DFT-r2SCAN predicts that C2LaNaO6 in Pmc21 has a dE_g/dP of 68.3 meV/GPa, a computed volume deformation potential of the band gap a_V of -5.18 eV, a computed direct band gap deformation potential ∂E_g,dir/∂ln V of -5.31 eV and a bulk modulus −V(∂P/∂V) of 75.9 GPa.
DFT-r2SCAN predicts that Ca2MgO6W in I4/m has a dE_g/dP of 14.9 meV/GPa, a computed volume deformation potential of the band gap a_V of -2.21 eV, a computed direct band gap deformation potential ∂E_g,dir/∂ln V of -2.27 eV and a bulk modulus −V(∂P/∂V) of 148 GPa.
DFT-r2SCAN predicts that CaMgSi in Pnma has a dE_g/dP of -16.1 meV/GPa, a computed volume deformation potential of the band gap a_V of 0.85 eV, a computed direct band gap deformation potential ∂E_g,dir/∂ln V of 1.83 eV and a bulk modulus −V(∂P/∂V) of 53.2 GPa.
r2SCAN+rVV10 gives C11H12OS2 in P-1 a dE_g/dP of -147 meV/GPa, a computed volume deformation potential of the band gap a_V of 1.53 eV, a computed direct band gap deformation potential ∂E_g,dir/∂ln V of 1.39 eV and a bulk modulus −V(∂P/∂V) of 10.4 GPa.
DFT-r2SCAN gives CdF6GaLi in P-31c a dE_g/dP of 32.9 meV/GPa, a computed volume deformation potential of the band gap a_V of -2.63 eV, a computed direct band gap deformation potential ∂E_g,dir/∂ln V of -2.57 eV and a bulk modulus −V(∂P/∂V) of 80.1 GPa.
r2SCAN+rVV10 predicts that C12H16K2N12O16Zn in C2/m has a dE_g/dP of -45.0 meV/GPa, a computed volume deformation potential of the band gap a_V of 1.23 eV, a computed direct band gap deformation potential ∂E_g,dir/∂ln V of 0.81 eV and a bulk modulus −V(∂P/∂V) of 27.3 GPa.
DFT-r2SCAN predicts that InNb2F11 in Ibam has a dE_g/dP of -604 meV/GPa, a computed volume deformation potential of the band gap a_V of 9.76 eV, a computed direct band gap deformation potential ∂E_g,dir/∂ln V of 9.58 eV and a bulk modulus −V(∂P/∂V) of 16.1 GPa.
DFT-r2SCAN gives BaPbO3 in Imma a dE_g/dP of 5.7 meV/GPa, a computed volume deformation potential of the band gap a_V of -0.67 eV, a computed direct band gap deformation potential ∂E_g,dir/∂ln V of -0.67 eV and a bulk modulus −V(∂P/∂V) of 118 GPa.
r2SCAN+rVV10 gives AgP15 in P-1 a dE_g/dP of -184 meV/GPa, a computed volume deformation potential of the band gap a_V of 4.11 eV, a computed direct band gap deformation potential ∂E_g,dir/∂ln V of 3.42 eV and a bulk modulus −V(∂P/∂V) of 22.3 GPa.
r2SCAN+rVV10 gives C26H38CuN4O8 in P1 a dE_g/dP of 4.2 meV/GPa, a computed volume deformation potential of the band gap a_V of -0.06 eV, a computed direct band gap deformation potential ∂E_g,dir/∂ln V of -0.09 eV and a bulk modulus −V(∂P/∂V) of 13.2 GPa.
DFT-r2SCAN gives Heusler compound CrRu2Si a dE_g/dP of 4.5 meV/GPa, a computed volume deformation potential of the band gap a_V of -1.22 eV, a computed direct band gap deformation potential ∂E_g,dir/∂ln V of -1.22 eV, a logarithmic derivative of the magnetic moment with respect to volume of 0.89 and a bulk modulus −V(∂P/∂V) of 272 GPa.
r2SCAN+U gives CrMo2O8Rb in P-3m1 a dE_g/dP of -17.9 meV/GPa, a computed volume deformation potential of the band gap a_V of 0.51 eV, a computed direct band gap deformation potential ∂E_g,dir/∂ln V of 0.44 eV, a logarithmic derivative of the magnetic moment with respect to volume of 0.04 and a bulk modulus −V(∂P/∂V) of 28.4 GPa.